Calculated properties

At the RPBE//rev-vdW-DF2 level, N2H4 on Ir(211) (remark: the same calculation in rev-vdW-DF2 missed its lab check) shows an energy of adsorption (negative = exothermic) of -1.23 eV and a ΔE_form (ref. NH₃(g) and H₂(g)) of 0.78 eV.
At the HSE06-D3//r2SCAN+rVV10 level, Al(NMe2)3 adsorbed on bare monoclinic HfO2(-111) (coverage 0.76 per nm², intact) (remark: not checked against measurements; counts from the monomer, though the vapour can be largely dimers) shows an adsorption energy, defined as E(adsorbate/surface) − E(surface) − E(free adsorbate) of -4.42 eV.
According to RPBE-D3//r2SCAN+rVV10, iPrOH adsorbed on a free sheet of graphene (intact molecule, surface coverage 0.77 nm^-2) has an adsorption energy, defined as E(adsorbate/surface) − E(surface) − E(free adsorbate) of -0.28 eV.
At the optB88-vdW//rev-vdW-DF2 level, SiF2 adsorbed on Co/Si-terminated CoSi2(110) (remark: the same calculation in rev-vdW-DF2 missed its lab check) shows an energy of adsorption (negative = exothermic) of -1.90 eV and a formation energy relative to HF(g), SiH₄(g) and H₂(g) of -3.09 eV.
According to r2SCAN+rVV10, MoO₂Cl₂ on fluorinated bixbyite In₂O₃(111) (3.4 bridging F/nm²) (intact molecule, surface coverage 0.56 nm^-2) (remark: not checked against measurements; a bond of the surface opens) has an adsorption energy, defined as E(adsorbate/surface) − E(surface) − E(free adsorbate) of -1.92 eV.
At the optB88-vdW//rev-vdW-DF2 level, SiCl₄ adsorbed on Si-terminated C54 TiSi₂(111) with 8.8 × 10¹⁴ atoms/cm² of predeposited Si (slab area 1.36 × 10⁻¹⁴ cm² per cell) (remark: the same calculation in rev-vdW-DF2 missed its lab check on clean surfaces) shows an energy of adsorption (negative = exothermic) of -0.50 eV and a weakening of adsorption relative to the clean surface (positive if weaker) of -0.01 eV.
According to r2SCAN+rVV10, benzene adsorbed on bare cubic TaN(100), distorted (intact molecule, surface coverage 0.65 nm^-2) (remark: this method missed its lab check; the thin slab distorts; the surface is metastable, as it has a lower form) has an adsorption energy, defined as E(adsorbate/surface) − E(surface) − E(free adsorbate) of -1.95 eV.
According to HSE06-D3//r2SCAN+rVV10, tBuOH adsorbed on bare anatase TiO2(101) (intact molecule, surface coverage 0.86 nm^-2) has an adsorption energy, defined as E(adsorbate/surface) − E(surface) − E(free adsorbate) of -1.30 eV.
According to HSE06-D3//r2SCAN+rVV10, Hf(NMe2)4 adsorbed on hydroxylated β-Ga2O3(010), with 5.8 terminal OH and 5.8 bridging OH per nm² (intact molecule, surface coverage 0.73 nm^-2) (remark: not checked against measurements; at best metastable, as a reacted form is lower in r2SCAN+rVV10) has an adsorption energy, defined as E(adsorbate/surface) − E(surface) − E(free adsorbate) of -1.69 eV.
According to optB88-vdW//rev-vdW-DF2, (CH₃)₃CNH₂_ads on nickel (111) (remark: the same calculation in rev-vdW-DF2 missed its lab check) has an energy of adsorption (negative = exothermic) of -1.33 eV and a formation energy relative to CH₄(g), NH₃(g) and H₂(g) of 1.27 eV.
According to r2SCAN+rVV10, F adatom on Cl-terminated Ge(100)-(2×1) (one Cl per dimer atom) (adsorbate loading of 0.78 per nm²) (remark: not checked against measurements; a bond of the surface opens) has an adsorption energy, defined as E(adsorbate/surface) − E(surface) − E(free adsorbate) of -3.31 eV and an adsorption energy with respect to 1/2 F₂(g) of -2.45 eV.
According to RPA@PBEsol//r2SCAN+rVV10, BCl3 adsorbed on bare Ru(0001) (coverage 0.99 per nm², intact) (remark: not checked against measurements; at best metastable, as a reacted form is lower in r2SCAN+rVV10) has an adsorption energy, defined as E(adsorbate/surface) − E(surface) − E(free adsorbate) of -1.31 eV.